In the lab, HfS2 (P-3m1) shows a bulk modulus of 31.9 GPa.
Task: estimate the r²SCAN+rVV10 result for HfS2 (#166).
Answer: bulk modulus B 38 GPa

Task: estimate the r²SCAN + spin-orbit coupling result for TlTeS3 (#12).
Answer: VB spin splitting 0.00 meV, spin-splitting parameter α of the valence band 0.00 eV Å, conduction-electron spin splitting 0.00 meV and spin-splitting coefficient α for conduction electrons 0.00 eV Å

Task: estimate the r²SCAN+U+rVV10 result for Tl2Mn2Cl7 (C2/m).
Answer: volume 25.1 Å³/atom

Task: estimate the r²SCAN+rVV10 result for La4Sb2AsSe (#10) (remark: metallic, and in good metals electrons carry most of the heat).
Answer: Pugh's ductility index (B/G) 1.73, longitudinal sound velocity 4.29 km/s, transverse sound velocity 2.45 km/s, average speed of sound 2.72 km/s, Debye temp. 256 K and glass limit of κ_lat 0.51 W m-1 K-1

Task: estimate the r²SCAN result for LiMnH3 (#59).
Answer: unscreened Drude plasma frequency ħω_p 2.02 eV, smallest principal Drude plasma energy ħω_p 0.99 eV, lowest plasmon frequency 18.80 eV, α_s (opaque sample) 65 %, visible transmittance T_vis at a film thickness of 10 nm 55 % and width of the energy range where the principal components of Re ε differ in sign 0.00 eV

Q: What does r²SCAN give for V2CrRu (Fm-3m)?
A: The n(V 3d) per atom summed over filled states is 3.8, the vanadium 3d band centre (filled states only, Fermi level at zero) is -2.31 eV, the n(Cr 3d) per atom summed over filled states is 5.2, the chromium 3d band centre (filled states only, Fermi level at zero) is -2.09 eV, the n(Ru 4d) per atom summed over filled states is 7.3 and the ruthenium 4d band centre (filled states only, Fermi level at zero) is -3.60 eV.

Q: What does HSE give for BiCuPdTe3 (P212121)?
A: The calculated bandgap is 0.65 eV.

Q: What does r²SCAN give for Ru4Al3Ge (#47)?
A: The absorptive part of the interband relative permittivity at 3 eV is 14 and the absorptive part of the interband relative permittivity at 5 eV is 6.4.

Task: estimate the r²SCAN+rVV10 result for C8H14Cl2N2O2Pd (#2).
Answer: effective mass of electrons at an angle of 19° to the crystallographic b axis 8.1 m_0 and conduction-band effective mass at 20° from [11−1] 39 m_0

Task: estimate the r²SCAN result for Ba2Ru3O8 (#12).
Answer: maximum sphere-projected spin moment 1.01 μ_B

Q: What does r²SCAN+U give for Cu2CoF6 (#9)?
A: The net spin moment is 0.00 Bohr magnetons per atom.

Task: estimate the r²SCAN result for Ba3CaPu2O9 (#164).
Answer: minimum Pu–O interatomic distance 2.07 Å, minimum Ca–O interatomic distance 2.28 Å and minimum Ba–O interatomic distance 3.00 Å

Task: estimate the r²SCAN result for Pd6GaAl2 (#136).
Answer: Al quadrupolar coupling constant C_Q (absolute value) 3.00 MHz and highest Al NQR frequency 0.865 MHz

Task: estimate the r²SCAN result for Li3Bi7S12 (#12).
Answer: n(Bi 6s) per atom summed over filled states 1.9, centroid of the occupied Bi 6s PDOS (E_VBM = 0) -9.94 eV, n(Bi 6p) per atom summed over filled states 2.2, n(S 3p) per atom summed over filled states 4.8 and centroid of the occupied S 3p PDOS (E_VBM = 0) -2.14 eV

Q: What does r²SCAN give for NaInOS (Pmc21)?
A: The splitting of the top two valence bands is 0.00 eV.

Q: What does r²SCAN+rVV10 give for CuUSn2S5 (#36)?
A: The calculated bandgap is 0.08 eV.

Task: estimate the r²SCAN+rVV10 result for PtVS4 (#1).
Answer: average electron effective mass 1.30 m_0

Q: What does r²SCAN give for Nd2ThS5 (#62)?
A: The conduction-band density-of-states effective mass is 0.70 m_0, the N_c at 300 K is 1.5e+19 cm^-3, the energy separation to the next conduction band is 0.40 eV, the effective mass of a hole (m*_h) is 0.98 m_0, the m_h* (DOS) is 1.5 m_0 and the valence band effective density of states N_v at 300 K is 4.7e+19 cm^-3.

Q: What does r²SCAN give for Pr2Ni12P7 (P-6)?
A: The heat of formation is -0.76 eV per atom.

Task: estimate the r²SCAN result for Ti3PtZn2 (#99).
Answer: maximum sphere-projected spin moment 0.71 μ_B

Task: estimate the r²SCAN result for Ca2CuWO6 (#14).
Answer: net spin moment 0.00 Bohr magnetons per atom

Task: estimate the r²SCAN result for HfTa5C4 (#12).
Answer: lightness in the CIE L*a*b* color space 75, a* 0.00, CIELAB b* 3 and C* (CIELAB color) 3

Task: estimate the r²SCAN result for Er2Ni2In (#65).
Answer: Drude plasma frequency 4.56 eV, Fermi-surface rms average of v_F 5.64 ×10⁵ m/s, interconnect figure of merit ρλ 14.0 ×10⁻¹⁶ Ω m², minimum plasma frequency 2.86 eV, ω_p,max 5.39 eV and ρ_0λ along the best axis 9.98 ×10⁻¹⁶ Ω m²

Q: What does r²SCAN+rVV10 give for Tl5Se2Br (#140)?
A: The volume is 30.0 Å³/atom.